Calculated properties

ordered GeSe₀.₂₅S₀.₇₅ (space group P1̄), Ta-on-Ge substitution, ordered compound, not a random alloy, Wyckoff site 2i, 3 × S at d_avg = 2.44 Å; r2SCAN+rVV10; distance from the Ta atom to its nearest neighbour, S (charge +3) 2.28 Å; displacement of the Ta atom from the lattice site (charge +3) 0.77 Å; distance from the Ta atom to its nearest neighbour, S (charge +2) 2.36 Å; displacement of the Ta atom from the lattice site (charge +2) 0.62 Å; distance from the Ta atom to its nearest neighbour, S (charge +1) 2.39 Å; displacement of the Ta atom from the lattice site (charge +1) 0.76 Å